Simulation summary

We ran DFT-r2SCAN on the complex formed by a C-for-O substitution and a Ti-for-Hf substitution in monoclinic HfO2 (charge +2, at a 3-fold site of O, C1 symmetry, local vibrational mode: the only one) (remark: its lab check passed, but had no case like this) and found that its ¹²C→¹³C isotope shift of the harmonic frequency for the defect's C atom is -24.2 cm⁻¹. When the complex formed by a substitutional B impurity and a substitutional Te impurity in diamond cubic Si (space group Fd-3m, #227) (charge 0, Cs but nearly C3v symmetry, local vibrational mode: the 2nd highest of 2) is calculated with DFT-r2SCAN (remark: a nearby empty level may soften the modes too much), the ¹¹B→¹⁰B isotope shift of the harmonic frequency for the defect's B atom is 24.7 cm⁻¹ and the harmonic frequency shift on substituting ³⁰Si for ²⁸Si at a neighboring site 2.08 Å from the defect B atom is -2.6 cm⁻¹. We ran DFT-r2SCAN on the complex formed by a B-for-Si substitution and a H interstitial defect in alpha-quartz SiO2 (space group P3221, #154) (charge 0, C1 symmetry, local vibrational mode: the 6th highest of 7, in a phonon gap) (remark: its lab check passed, but had no case like this) and found that its ¹¹B→¹⁰B isotope shift of the harmonic frequency for the defect's B atom is 3.3 cm⁻¹. When the complex formed by a H interstitial defect and a native N interstitial in w-AlN (charge -2, Cs symmetry, local vibrational mode: the highest of 4) is calculated with DFT-r2SCAN, the harmonic frequency shift on replacing the defect's hydrogen with deuterium is -514.9 cm⁻¹ and the ν(H)/ν(D) (harmonic, H → D at the defect) is 1.397. We ran DFT-r2SCAN on Ga on In's site next to interstitial H in bixbyite In2O3 (space group Ia-3) (charge +1, C1 symmetry, local vibrational mode: the 3rd highest of 4, a bend or wag of H across its bond to O) and found that its harmonic frequency shift on replacing the defect's hydrogen with deuterium is -242.9 cm⁻¹, its ν(H)/ν(D) (harmonic, H → D at the defect) is 1.365 and its Δω_harm (¹⁶O → ¹⁸O at an O site 0.98 Å from the defect H) is -2.0 cm⁻¹. When the complex formed by a C-for-Si substitution and a Ti-for-Si substitution in β-Si3N4 (charge 0, Cs symmetry, local vibrational mode: the highest of 2, in a phonon gap) is calculated with DFT-r2SCAN (remark: its lab check passed, but had no case like this; may lie within the host's longitudinal optical band), the ¹²C→¹³C isotope shift of the harmonic frequency for the defect's C atom is -7.5 cm⁻¹ and the harmonic wavenumber shift Δν for ¹⁵N-for-¹⁴N substitution at one nitrogen atom 1.47 Å from the defect's carbon is -5.2 cm⁻¹. When Al on Si's site next to interstitial F in 4H-SiC (space group P63mc) (4H polytype, charge 0, Cs symmetry, local vibrational mode: the 4th highest of 4, mostly of atoms other than the defect's F and Al, in a phonon gap) is calculated with DFT-r2SCAN (remark: its lab check passed, but had no case like this), the harmonic wavenumber shift on replacing ¹²C with ¹³C at a neighboring site 2.36 Å from the defect Al atom is -19.3 cm⁻¹. We ran DFT-r2SCAN on a H interstitial defect in corundum (Al2O3) (charge +1, C1 symmetry, local vibrational mode: the 3rd highest of 3, a bend or wag of H across its bond to O) and found that its Δω_harm (¹⁶O → ¹⁸O at an O site 1.00 Å from the defect H) is -5.1 cm⁻¹. When the complex formed by a H interstitial defect and a native O interstitial in monoclinic Ga2O3 (charge +1, at a 3-fold site of O, C1 symmetry, local vibrational mode: the 3rd highest of 4, mainly a stretch of O-O) is calculated with DFT-r2SCAN (remark: its lab check passed, but had no case like this), the harmonic frequency shift on replacing the defect's hydrogen with deuterium is -2.1 cm⁻¹, the ν(H)/ν(D) (harmonic, H → D at the defect) is 1.002, the harmonic ¹⁶O → ¹⁸O isotope shift for the defect O atom is -30.3 cm⁻¹ and the isotopic shift in harmonic frequency on substituting ¹⁸O for ¹⁶O at a site 1.43 Å from the defect's O is -25.8 cm⁻¹. We ran DFT-r2SCAN on Sc on Zr's site next to interstitial H in monoclinic ZrO2 (space group P21/c) (charge 0, C1 symmetry, local vibrational mode: the 2nd highest of 3, a bend or wag of H across its bond to O) and found that its Δω_harm (¹⁶O → ¹⁸O at an O site 0.98 Å from the defect H) is -2.5 cm⁻¹. When the complex formed by a S-for-As substitution and a Si-for-As substitution in zinc-blende GaAs (space group F-43m, #216) (charge 0, Cs symmetry, local vibrational mode: the 3rd highest of 3, mainly a stretch of Ga-Si) is calculated with DFT-r2SCAN, the ²⁸Si→³⁰Si isotope shift of the harmonic frequency for the defect's Si atom is -10.0 cm⁻¹. We ran DFT-r2SCAN on a Mg-for-Zn substitution in wurtzite ZnO (charge 0, C3v symmetry, local vibrational mode: the highest of 2, 2-fold degenerate, in a phonon gap) (remark: its lab check passed, but had no case like this) and found that its change in harmonic vibrational wavenumber when magnesium-26 replaces magnesium-24 in the defect center is -4.8 cm⁻¹. When the complex formed by a H interstitial defect and a native N interstitial in hexagonal GaN (charge 0, C1 symmetry, local vibrational mode: the 5th highest of 8) is calculated with DFT-r2SCAN, the harmonic frequency shift on replacing the defect's hydrogen with deuterium is -23.0 cm⁻¹, the ν(H)/ν(D) (harmonic, H → D at the defect) is 1.029 and the ν_harm(¹⁵N) − ν_harm(¹⁴N) for isotopic substitution of the defect N is -22.1 cm⁻¹. We ran DFT-r2SCAN on the complex formed by an Al-for-Zr substitution and a H interstitial defect in HfZrO4 (space group Pc, #7) (polar orthorhombic phase, Hf and Zr in alternate (001) planes, charge 0, C1 symmetry, local vibrational mode: the highest of 2 found about its light atoms, mainly a stretch of O-H) (remark: further local modes may be missing; rough, as the stretch pulls hard on its neighbours) and found that its harmonic frequency shift on replacing the defect's hydrogen with deuterium is -946.9 cm⁻¹, its ν(H)/ν(D) (harmonic, H → D at the defect) is 1.375 and its Δω_harm (¹⁶O → ¹⁸O at an O site 0.98 Å from the defect H) is -10.7 cm⁻¹. When interstitial O next to interstitial O in InGaZnO4 (space group P2/m) (Ga and Zn ordered in rows, charge -2, C1 symmetry, local vibrational mode: the 2nd highest of 2) is calculated with DFT-r2SCAN (remark: its lab check passed, but had no case like this; the structure may be metastable in r2SCAN; may depend on the cell's size and k-points), the ¹⁶O → ¹⁸O isotope shift of the harmonic frequency (both defect O atoms substituted) is -32.8 cm⁻¹. We ran DFT-r2SCAN on the complex formed by a substitutional Si impurity and a H interstitial defect in diamond-cubic Ge (space group Fd-3m, #227) (at the measured lattice, charge +1, C3v symmetry, local vibrational mode: the 3rd highest of 4, a bend or wag of H across its bonds to Si and Ge, 2-fold degenerate) and found that its ²⁸Si→³⁰Si isotope shift of the harmonic frequency for the defect's Si atom is -0.8 cm⁻¹.